First-principles data

At the r²SCAN level, Si_In with added H near the a-HfO₂/a-In₂O₃ interface (3.1 Å into the amorphous In2O3 from interface 1) (remark: one site in one model; shallow levels aren't counted; includes a wider rearrangement of the stack) shows a stable charge state at the a-In₂O₃ VBM of 4 e and a stable charge state at the CBM of amorphous In₂O₃ of 2 e.